Compound & Space group & System & Functional & Remark & Result \\
\hline
CFBrCF⁺ (rearranged) + F + 2e⁻ channel in the electron ionization of gas-phase C2F3Br & - & parent molecule: bromotrifluoroethylene & ωB97M-V//ωB97X-D3(BJ) & a ground state's spin is unsure & reaction threshold energy from thermochemistry at 0 K 14.88 eV \\
amorphous In2O3 & - & In atom (bonded to 4 O; to 5 O without the defect; 2.54 Å from the defect) at an O vacancy (charge +2; the missing O was bonded to 4 In; nearest metals In at 2.2 Å, In at 2.5 Å, In at 2.9 Å, In at 3.0 Å and In at 3.6 Å) & HSE06 on r2SCAN geometries & such values missed their lab check, which had only other elements; a learned potential made the glass & ¹¹⁵In nuclear quadrupole coupling constant (C_Q) 345 MHz \\
substitutional I at a site 3.0 Å below the Ru(10-10) surface & - & - & rev-vdW-DF2 & - & vertical position of I above the clean surface's outermost atoms -3.02 Å; I offset from the lattice site 0.02 Å; nearest-neighbor I–Ru distance 2.72 Å; Bader effective charge of I 0.18 e; maximum displacement of the host atoms 0.15 Å \\
an extra F atom in amorphous Ti37Al27C36 & - & in one cell, at the highest saddle of the easiest endless path, with nearby atoms Al 1.78, Ti 2.06, Al 2.21 Å away, without zero-point energy & DFT (r2SCAN) & not checked against measurements; the glass itself settled at a site, which makes this unsure; a site's energy may be too low, if the glass itself settled; a most stable site has a host atom moved to another place, and a lower one may have been missed; for H in metallic glasses such barriers are mostly above the measured ones; a learned potential made the glass & E_a,diff 1.06 eV \\
Si-O cleavage by HF(aq) in SiH2(SiH3)-OH (cluster model of Si) & - & 3 further explicit waters, etchant at 1 mol/L, associative path & PBE0-D3(BJ)/SMD//B3LYP-D4 & this method missed its lab check & activation free energy at 25 °C (largest rise from the reactants or any earlier minimum) 54.2 kJ/mol; log10 of the Eyring rate constant per bond (s⁻¹) at 25 °C and 1 M etchant 3.3 \\
Pca2_1 Hf0.5Zr0.5O2:Ge with 3.12% Ge on the cation sublattice and 1.56% uncompensated O vacancies on the O sublattice & - & stress-free, one quasi-random Zr16Hf15GeO63 cell, uniform polarization reversal through the tetragonal structure & r2SCAN+rVV10 & - & volume per cation at the transition state 33.63 Å3; calculated band gap (at the transition state) 3.21 eV \\
diamond (carbon) & - & interstitial Fe atom, charge +1, 1 unpaired electron, no free-carrier scattering, 1e20 defects/cm³ & r2SCAN + T-matrix and Boltzmann transport & this method missed its lab check on dopants that give free carriers; leaves out scattering by the defect's spin or reorientation & lattice thermal conductivity κ_L at 300 K for a boundary mean free path of 20 nm 53.3 W/(m·K); lattice thermal conductivity κ_L at 300 K for a boundary mean free path of 100 nm 115 W/(m·K); lattice thermal conductivity κ_L at 300 K for a boundary mean free path of 1000 nm 185 W/(m·K) \\
alpha-aluminum(III) oxide & R-3c & Zn dopant on an Al site & DD-RSH-CAM & - & nearest-neighbour Zn–O distance, charge state +1 1.87 Å; off-centre displacement of the Zn atom at charge +1 0.35 Å; nearest-neighbour Zn–O distance, charge state 0 1.89 Å; off-centre displacement of the Zn atom at charge 0 0.24 Å; nearest-neighbour Zn–O distance, charge state -1 1.94 Å; off-centre displacement of the Zn atom at charge -1 0.17 Å \\